{"formula": "Sn2LaPt", "sg": "Cmcm", "xc": "DFT (PBEsol)", "bulk modulus K [GPa]": 89}
{"formula": "trigonal WCrSi4C6", "sg": "P3m1", "xc": "DFT (PBEsol)", "a-axis length [Å]": 3.090, "c [Å]": 15.80, "mass per unit volume [g/cm^3]": 5.340, "average nearest-neighbor distance ⟨dNN⟩ [Å]": 1.901, "minimum distance from Si to its nearest neighbors [Å]": 1.872, "d_max from Si to its first coordination shell [Å]": 1.939}
{"formula": "Cu2CdSiS2Se2", "sg": "Fmm2", "xc": "DFT (r2SCAN)", "bulk modulus K [GPa]": 73}
{"formula": "tetragonal PbSi3", "sg": "P-4m2", "xc": "DFT (PBEsol)", "D(E) averaged from about 0.2 eV below to about 0.2 eV above EF [states/eV per atom]": 0.069, "GH [GPa]": 37.51, "Young's modulus E in the Hill approximation [GPa]": 94.92, "C11 [GPa]": 123.1, "C12 [GPa]": 29.97, "C13 [GPa]": 48.90}
{"formula": "rhombohedral Sc4PtCu2Ga", "sg": "R-3m", "xc": "hybrid DFT (HSE06)", "E_f [eV atom⁻¹]": -0.72}
{"formula": "Ga5AlN3As3", "sg": "P3m1", "case": "+2.4% biaxial strain in the (0001) plane", "xc": "DFT (PBEsol)", "D(E) averaged from about 0.4 eV below to about 0.4 eV above EF [states/eV per atom]": 0.116, "energy relative to the unstrained structure [meV/atom]": 10.78, "mean in-plane stress (negative in compression) [GPa]": 4.329}
{"formula": "monoclinic Pd2SnS6", "sg": "C2/m", "xc": "r2SCAN+D3(BJ)", "median optical excitation energy [eV]": 2.406}
{"formula": "triclinic C6H8O4", "sg": "P1", "case": "at 2 GPa", "xc": "TASK", "calculated band gap Eg [eV]": 3.71}
{"formula": "WReSeS3", "case": "2D form", "xc": "DFT (r2SCAN)", "D(E) averaged from about 0.2 eV below to about 0.2 eV above EF [states/eV per atom]": 0.493}
{"formula": "tetragonal TiWMn", "sg": "I4mm", "case": "+1% biaxial strain in the (110) plane", "xc": "DFT (r2SCAN)", "lattice strain perpendicular to the (110) planes [%]": -0.887}
{"formula": "hexagonal Pd7Ge3Si", "sg": "P-6m2", "xc": "SevenNet-l3i5 (machine-learned potential)", "remark": "without LO-TO splitting", "highest Γ-point phonon frequency [cm^-1]": 298}
{"formula": "Au2AgSb", "sg": "P4/mmm", "xc": "DFT (PBEsol)", "E_f [eV atom⁻¹]": 0.02}
{"formula": "orthorhombic NbWTa2Te8", "sg": "Pmm2", "xc": "DFT (r2SCAN)", "remark": "doubtful: it includes the strain energy of another functional's geometry", "E_f [eV atom⁻¹]": -0.34}
{"formula": "orthorhombic CoAlY", "sg": "Pnma", "xc": "DFT (r2SCAN)", "E_f [eV atom⁻¹]": -0.39}
{"formula": "hexagonal ZrScZn4", "sg": "P63mc", "case": "on the lattice of ScAgZn4", "xc": "DFT (LDA)", "calculated band gap Eg [eV]": 0.00}
{"formula": "Pb2Sn2HgS5", "sg": "Cm", "case": "Cm order with 50% unlike pairs", "xc": "mBEEF", "calculated band gap Eg [eV]": 0.99}